Calculations on a (103)-oriented SrCu₂Ge₂ surface (I4/mmm) (top layer Cu, then Ge) with r2SCAN meta-GGA yield an outer atoms move out from slab middle (Cu) of -0.42 Å.
With r2SCAN+rVV10, we obtain for a (001)-oriented In₃AlSb₄ surface (I-42m) (top layer half a layer of In, then 2 Sb) an outer atoms move out from slab middle (In) of -1.40 Å.
With r2SCAN meta-GGA, we obtain for a (110)-oriented GaAlP₂ surface (I-42d) (top layer GaAlP₂, then GaAlP₂) an outer atoms move out from slab middle (P) of 0.18 Å, an outer atoms move out from slab middle (Ga) of -0.42 Å and an outer atoms move out from slab middle (Al) of -0.43 Å.
Calculations on the (010) surface of ZnSnSbP (Cc) (ending in SnSb over P) with r2SCAN+rVV10 yield an outer atoms move out from slab middle (Sn) of -0.48 Å and an outer atoms move out from slab middle (Sb) of 0.18 Å.
With r2SCAN meta-GGA, we obtain for a (210)-oriented B1 ZnO surface (top layer ZnO, then ZnO) an outer atoms move out from slab middle (Zn) of -0.12 Å and an outer atoms move out from slab middle (O) of -0.02 Å.
With r2SCAN+rVV10, we obtain for a (101)-oriented Cs₂PdH₄ surface (P4₂/mnm) (top layer Cs, then 2 H) an outer atoms move out from slab middle (Cs) of -0.01 Å.
With r2SCAN meta-GGA, we obtain for the (001) surface of ZnRuO4 (P2/c) (ending in O over O and ZnRu) an outer atoms move out from slab middle (O) of 0.49 Å.
Calculations on a (100)-oriented Ba₂MgUO₆ surface (Fm-3m) (top layer half a layer of Ba₂O₂, then MgUO₄) with r2SCAN meta-GGA yield an outer atoms move out from slab middle (O) of -0.03 Å and an outer atoms move out from slab middle (Ba) of -0.31 Å.
Calculations on a (110)-oriented A15 Nb₃Rh surface (top layer half a layer of Nb, then Nb and Rh) with r2SCAN meta-GGA yield an outer atoms move out from slab middle (Nb) of -0.28 Å.
With r2SCAN meta-GGA, we obtain for a (111)-oriented C15 GdFe₂ surface (top layer half a layer of Fe, then Gd) an outer atoms move out from slab middle (Fe) of -0.29 Å.
With r2SCAN+rVV10, we obtain for the (10-110) surface of PtSe (R-3m) (ending in half a plane of Se over Pt) an outer atoms move out from slab middle (Se) of 0.01 Å.
Calculations on a (01-12)-oriented Ga₇Te₁₀ surface (R32) (top layer Ga, then Ga and Te) with r2SCAN+rVV10 yield an outer atoms move out from slab middle (Ga) of -0.68 Å.